Computed values

Sc₂InN₃ (001) in Immm, 9.6 Å thick film / DFT (PBEsol) / electron affinity (EA) 3.09 eV